{"formula": "hafnium zirconium titanium oxide (Hf6ZrTiO16)", "sg": "Amm2, orthorhombic", "xc": "PBEsol", "mixing energy relative to Hf3TiO8 and Hf3ZrO8 in the I-42m structure [meV/atom]": 11.06}